We ran B2GP-PLYP-D3(BJ)//ωB97X-D3(BJ) on gaseous ZrMeF⁻ (doublet, anion of: fluoro(methyl)zirconium) (remark: spin-contaminated) and found that its electronic energy of the quartet relative to the doublet is 0.44 eV. We ran rev-vdW-DF2 on a 3-atom Ag cluster on bare AlN(10-10) (lowest form found, unreacted with the surface) (remark: the same calculation in r2SCAN+rVV10 missed its lab check) and found that its cluster binding energy per atom vs. separated adatoms on the surface (positive = bound) is 0.57 eV, its energy required to detach a single atom from the cluster onto the bare surface as an isolated adatom is 0.49 eV, its formation energy per metal atom (reference: bulk metal) is 0.75 eV and its average energy per atom needed to remove all atoms of the cluster from the surface to vacuum as free atoms is 2.01 eV. We ran r2SCAN ΔSCF on r2SCAN+rVV10 geometries on a C atom (bonded to 3 H and B; C-B 1.64 Å) of intact adsorbed BMe3 on Ru(0001), with a quarter layer of O in hcp hollows (2×2) (coverage 0.99 per nm²) (remark: not checked against measurements) and found that its core-level C 1s binding-energy shift (relative to C bonded to 3 H and B in gaseous BMe3, after adding the adsorbate-free surface's work function) is -2.00 eV, its initial-state part of the C 1s shift (relative to C bonded to 3 H and B in gaseous BMe3, after adding the adsorbate-free surface's work function) is 0.85 eV and its final-state (screening) part of the C 1s shift (relative to C bonded to 3 H and B in gaseous BMe3, after adding the adsorbate-free surface's work function) is -2.85 eV. When the reaction SiH2Cl2(g) → SiH2Cl* + Cl* (dissociative adsorption; SiH2Cl goes to the Si atom and Cl to the Ga atom) at the two atoms of one dimer (bare Si and bare Ga) on otherwise H-passivated Si(001)-2×1 surface (surface cell area 2.36 nm²) is calculated with r2SCAN+rVV10 (remark: this method missed its lab check on barriers), the activation energy from the adsorbed state is 0.45 eV, the transition-state energy relative to the separated reactants is -0.01 eV, the reverse activation energy is 1.07 eV and the maximum uphill energy along the reaction pathway, from any state to any later one is 0.45 eV. We ran PBE0-D3(BJ)//ωB97X-D3(BJ) on the gas-phase dissociative ionization e⁻ + P(tBu) → P⁺ + tBu + 2 e⁻ (remark: not checked against measurements) and found that its thermochemical threshold Eth(0 K) is 12.91 eV. When P2 adspecies on the Si-terminated (011) surface of PtSi (cell axes b < a < c) is calculated with r2SCAN+rVV10//rev-vdW-DF2 (remark: the same calculation in rev-vdW-DF2 missed its lab check), the formation energy referenced to gas-phase PH3 and H2 is -1.12 eV. When an adlayer of Me-amd on Al/Sc-terminated Al3Sc(111) (1.16 nm² cell, Me-amd: N,N'-dimethylacetamidinate) is calculated with r2SCAN+rVV10//rev-vdW-DF2 (remark: not checked against measurements; the surface itself rearranges; a forced packing, past saturation), the average formation energy per adsorbate at a coverage of 4.3 nm⁻², relative to gas-phase CH4, NH3 and H2 is 4.42 eV. We ran PBE0-D3(BJ) on gaseous Ge(vinyl)Cl3 and found that its coordination bond length Ge-C, central atom to ligand is 1.911 Å, its coordination bond length Ge-Cl, central atom to ligand is 2.132 Å, its IAO net atomic charge on the central germanium atom is 1.04 e and its Q_Bader of the central Ge is 1.88 e. When α-Ta2C in P-3m1, #164 (crystal structure from r2SCAN) is calculated with PBEsol, the mean Fermi velocity vF is 5.97 ×10⁵ m/s. We ran HSE06+rVV10 on r2SCAN+rVV10 geometries on free-standing pristine monolayer 1T-HfSe2 and found that its highest occupied molecular orbital (HOMO) energy with respect to vacuum is -6.13 eV and its lowest unoccupied eigenvalue aligned to the vacuum level is -4.84 eV. We ran HSE06 on r2SCAN geometries on an O atom (bonded to 2 In, 1 Ga and 1 Zn; 2.41 Å from the defect) at an O vacancy (charge 0; the missing O was bonded to 2 In, 1 Ga and 1 Zn; nearest metals Ga at 2.0 Å, Zn at 2.5 Å, In at 2.6 Å, In at 2.9 Å and Zn at 3.3 Å) in low-density a-InGaZnO4 model with ρ = 4.75 g·cm⁻³ (remark: such values missed their lab check; a learned potential made the glass) and found that its ¹⁷O quadrupole coupling C_Q (eQV_zz/h) is -3.30 MHz. We ran r2SCAN-D4//ωB97X-D3(BJ) on the gas-phase dissociation ZnH(hmds) → ZnH + hmds (hmds: bis(trimethylsilyl)amido) (remark: not checked against measurements) and found that its D_0 is 3.84 eV. We ran B2GP-PLYP-D3(BJ)//ωB97X-D3(BJ) on the gas-phase ion-pair formation e⁻ + GaH2(OMe) → GaH2⁺ + OCH3⁻ + e⁻ (remark: not checked against measurements) and found that its thermochemical threshold Eth(0 K) is 9.53 eV. When the surface reaction between CoCl2* and Si(CH3)3* giving CoCl* and SiCl(CH3)3* on cobalt (0001) is calculated with rev-vdW-DF2 (remark: this method missed its lab check; the saddle is only one stage's, and another may be higher; DFT didn't follow the whole path), the transition-state energy relative to the separately adsorbed reactants is 1.49 eV. When the gas-phase dissociative ionization e⁻ + Co(CO)(NO)(SMe2) → Co(CO)(NO)⁺ + Me2S + 2 e⁻ is calculated with r2SCAN-D4//ωB97X-D3(BJ) (remark: not checked against measurements), the thermochemical threshold Eth(0 K) is 9.31 eV. When the reaction Hf(N(CH3)2)(NH3)* → Hf(HN(CH3)2)(NH2)* on Hf/N-terminated HfN(100) is calculated with RPBE//rev-vdW-DF2 (remark: the program warned about an electronic state; further bonds break past the saddle), the activation energy from the adsorbed reactant is 1.11 eV. When the etch step CH2F2(g) → CH2F (on 1 N) + F (on 1 Ga) (CH2F2 breaking its C-F bond) on clean GaN(10-10) surface (0.99 nm² supercell) is calculated with r2SCAN+rVV10 (remark: charges from the smooth valence density), the transition-state Bader charge q of the reacting gallium atom is 1.72 e, the transition-state Bader charge q of the reacting nitrogen atom is -1.50 e, the transition-state Bader charge q of the reacting carbon atom is 0.74 e and the transition-state Bader charge q of the reacting fluorine atom is -0.70 e. We ran PBEsol on an adsorbed Cu3 cluster on the basal plane of monolayer 1T-HfS2 (putative global minimum, unreacted with the surface) (remark: the same calculation in r2SCAN+rVV10 missed its lab check) and found that its cluster binding energy per atom vs. separated adatoms on the surface (positive = bound) is -0.52 eV, its energy required to detach a single atom from the cluster onto the bare surface as an isolated adatom is -0.83 eV, its formation energy per metal atom (reference: bulk metal) is 1.31 eV and its average energy per atom needed to remove all atoms of the cluster from the surface to vacuum as free atoms is 2.76 eV. We ran optB88-vdW//r2SCAN+rVV10 on the reaction Hf(NMe2)4 → Hf(NMe2)3* + NMe2* (Hf(NMe2)4 = tetrakis(dimethylamido)hafnium) at a full inhibitor layer of butanethiol (bound by BuSH → C4H9S* + ½ H2; 5.9 per nm²), less one molecule per cell, on clean (110) surface of molybdenum (1.54 nm² surface unit cell) (remark: not checked against measurements; a surface atom is drawn up, over an unknown barrier; from a constrained structure, not a true saddle) and found that its transition-state energy relative to the separated reactants is 5.41 eV, its activation barrier from the adsorbed state is 6.21 eV and its shift of the transition-state energy by the inhibitor, inhibited less uninhibited surface, each at its best site is 8.17 eV. We ran ωB97M-V//ωB97X-D3(BJ) on the electron-attachment-induced cleavage of vapor-phase RhOF2 into neutral RhOF and the atomic fluorine anion (remark: not checked against measurements) and found that its thermochemical threshold Eth(0 K) is -0.17 eV. We ran non-spin-polarized r2SCAN+rVV10//rev-vdW-DF2 on NH2CH2CH2NH2 dissociation into NH2CH2CH2NH and H on NiAl(110) (remark: the same calculation in rev-vdW-DF2 missed its lab check; these minima needn't be the lowest) and found that its intrinsic forward barrier from the minimum immediately before the transition state is 0.793 eV and its reverse barrier height measured from the first local minimum past the saddle point is 1.067 eV. We ran rev-vdW-DF2 with spin-orbit coupling on a 4-layer WS2 slab with the stacking sequence AbA BcB CbC BcB (anion positions in capital letters, lowest atomic plane first) (remark: not checked against measurements) and found that its layer-resolved CBM weight (layer 1, numbered bottom to top) is 34 %, its layer-resolved CBM weight (layer 2, numbered bottom to top) is 41 %, its layer-resolved CBM weight (layer 3, numbered bottom to top) is 16 % and its layer-resolved CBM weight (layer 4, numbered bottom to top) is 10 %. When aqueous [Mg(C6H5O7)(H2O)3]⁻ (octahedral, singlet, ligand bound by 1 alcohol OH and 2 carboxyl O, protonated at coordinated alcohol O; ligand, in any protonation state: citrate) is calculated with ωB97M-V/SMD//B3LYP-D4 with no outer waters, the lowest magnesium–carboxyl oxygen Wiberg bond order is 0.10, the highest Wiberg bond index for coordination of the ligand's carboxyl oxygen to magnesium is 0.11, the Wiberg bond order from Mg to the ligand's alcohol OH is 0.08 and the WBI(Mg–OH₂) is 0.09. When a C atom (in C12H33N4Ti; bonded to 3 H and N; one of 4 alike) of reacted Ti(NEtMe)4 (turned into C12H33N4Ti (with H from the slab, on O)) on α-cristobalite SiO2(101) with 4.9 single silanols per nm² (coverage 0.61 per nm²) is calculated with PBEsol ΔSCF on r2SCAN+rVV10 geometries (remark: its lab check passed, but had no case like this; other products may be lower), the EB(C 1s) (adsorbate-free surface E_vac = 0, calibrated to one experimental line) is 290.71 eV. We ran PBEsol on CaBe2Ge2-type Ir2YSi2 (crystal structure from r2SCAN) and found that its mean Fermi velocity vF is 5.04 ×10⁵ m/s. When O-deficient, Be-doped monoclinic Hf0.5Zr0.5O2 (P21/c), 3.12% of cation sites holding Be and 1.56% of O sites empty for charge neutrality (in-plane lattice fixed to the polar phase's (111) plane at -2% biaxial strain, most stable orientation of this phase, one Zr16Hf15BeO63 special quasirandom structure) is calculated with r2SCAN+rVV10 (remark: not checked against measurements; the monoclinic phase is strongly distorted), the average low-frequency dielectric constant at constant strain is 22.0, the εzz(0) at fixed strain, z along the film normal, long axis ≈55° and twofold axis ≈55° from z, z within its acute angle is 21.9, the orientationally averaged ε∞ is 4.68, the lowest eigenvalue of the clamped static dielectric tensor is 16.3, the intermediate principal clamped static permittivity ε^S is 21.6 and the highest principal component of the static clamped-strain permittivity is 28.1. We ran r2SCAN-D4//ωB97X-D3(BJ) on the gas-phase ion-pair formation e⁻ + MoCp(allyl)(CO)2 → MoCp(allyl)(CO)⁻ + CO⁺ + e⁻ (remark: not checked against measurements) and found that its thermochemical threshold Eth(0 K) is 14.76 eV. When the fragmentation of adsorbed SiH3OH into SiH3 and OH adspecies on Si-terminated Mo5Si3(110) is calculated with rev-vdW-DF2 (remark: this method missed its lab check), the activation energy from the adsorbed reactant is 1.19 eV and the ETS relative to the gas-phase reactant is -0.17 eV. When dichlorobis(cyclopentadienyl)hafnium adsorbed on amorphous WO3, OH coverage 4.1 nm⁻² (native WOx model) (1.46 nm² surface unit cell) is calculated with transition-state theory on optB88-vdW//r2SCAN+rVV10 (remark: not checked against measurements; one patch of a glass that a learned potential made), the activation energy of non-dissociative desorption at 250 °C (Arrhenius) is 1.07 eV, the base-10 logarithm of the rate constant for desorption of the intact molecule in s⁻¹ at 150 °C is 5.1, the base-10 logarithm of the rate constant for desorption of the intact molecule in s⁻¹ at 250 °C is 7.6, the base-10 logarithm of the rate constant for desorption of the intact molecule in s⁻¹ at 350 °C is 9.2 and the base-10 logarithm of the rate constant for desorption of the intact molecule in s⁻¹ at 450 °C is 10.4. We ran r2SCAN on a Zn atom (bonded to 4 O; 3.60 Å from the defect) at an O vacancy (charge 0; the missing O was bonded to 2 Ga and 2 Zn; nearest metals Ga at 1.4 Å, Ga at 1.6 Å, Zn at 2.1 Å, Zn at 2.5 Å and Zn at 3.3 Å) in amorphous In-Ga-Zn oxide (In:Ga:Zn = 1:3:6) (remark: not checked against measurements; a learned potential made the glass; with the core hole its sign may differ) and found that its initial-state chemical shift of the Zn 1s binding energy from its mean in the defect-free film is -0.38 eV and its initial-state Zn 1s core-level shift (CLS) from the same atom's binding energy in the pristine structure is -0.11 eV. We ran HSE06 on F incorporated on the O sublattice complexed with an O monovacancy (F_O–V_O) in monoclinic ZrO2 in P2_1/c, #14 (most stable configuration of each charge state) (remark: not checked against measurements) and found that its E(0/1-) - E_VBM is 5.09 eV, its shift per unit pressure of the (0/-1) defect level measured from the valence band edge, ET − EV is 6 meV/GPa and its d[EC − ε(0/-1)]/dP is -9 meV/GPa. When an N vacancy in a stack of amorphous Al2O3 sandwiched between TiN(001) electrodes (at a depth of 4.2 Å into the electrode from interface 1, bonded to 6 Ti, 8.6×10¹³ cm⁻²) is calculated with PBEsol (remark: one site in one model; not checked against measurements), the formation energy with EF at the electrode Fermi level, relative to N2 molecules is 2.71 eV.